First-principles data

A Tc-on-Ga substitution in beta-gallium(III) oxide (C2/m) (charge +2, spin 1, on the Ga site with 6 O at a mean 2.00 Å, about C1 symmetry, nucleus: Tc with 6 O at 1.84 to 2.05 Å, part of the defect and with the most spin) was studied in DD-PBE0 on HSE06 geometries (remark: not checked against measurements), where its quadrupole coupling eQVzz/h of ⁹⁹Tc equals 37.7 MHz.
Tc on Hf's site in m-HfO2 (charge +1, spin 1, about C1 symmetry, nucleus: Tc with 7 O at 1.93 to 2.15 Å, part of the defect and with the most spin) was studied in r²SCAN on HSE06 geometries (remark: not checked against measurements), where its quadrupole coupling eQVzz/h of ⁹⁹Tc equals -25.4 MHz.